amorphous multicomponent oxide with In, Ga and Zn cations in a mole ratio of 4:2:3, Zn atom (bonded to 5 O; 3.75 Å from the defect) at interstitial H (charge -1; as H on metal; nearest metals In at 1.8 Å, Zn at 2.3 Å, In at 2.8 Å, Zn at 3.0 Å and Zn at 3.1 Å) by r2SCAN (remark: not checked against measurements; a learned potential made the glass; usually not the lowest form at this charge; without the cell's charged background, about 0.2 eV higher per unit of positive charge; with the core hole its sign may differ) => ΔE_B(Zn 1s, initial state) with respect to the pristine-film Zn average -0.14 eV, initial-state Zn 1s core-level shift (CLS) from the same atom's binding energy in the pristine structure -0.01 eV